* Sc6Zr2O [C2/m], (100) slab, 5.8 Å thick: LDA WF 3.6 eV
* ZrSn3S5Se3 [P3m1], N at the S position (NS) (site 3 of 5), site fraction 1/15: rVV10 calculated widest band gap in the vicinity of the Fermi level 0.348 eV, calculated HOMO-LUMO energy gap ΔE_HL 0.000 eV